Calculated properties

| Crystal | System | Method | Remark | ¹⁷O quadrupolar coupling constant C_Q [MHz] | Quadrupolar asymmetry |
|---|---|---|---|---|---|
| amorphous InGaZnO4 of low density (5.24 g/cm³) | O atom (bonded to 1 Ga and 2 Zn; 2.68 Å from the defect) at an O vacancy holding one H (charge -1; as H on metal; the missing O was bonded to 1 Ga and 2 Zn; nearest metals Zn at 1.3 Å, Zn at 1.6 Å, Ga at 1.7 Å, In at 3.1 Å and Zn at 3.5 Å) | r2SCAN | such values missed their lab check; a learned potential made the glass; metals trap two of the electrons, and in HSE06 such forms are almost never as stable as charge +1 | 5.41 | 0.62 |